{"compound": "a single Cu adatom on Cu(100) with a quarter monolayer of I", "method": "RPBE", "remark": "the same calculation in r2SCAN+rVV10 missed its lab check on metal adatoms; the added element's arrangement is assumed", "energy of adsorption from the free atom (negative for stable adsorption) [eV]": -2.450}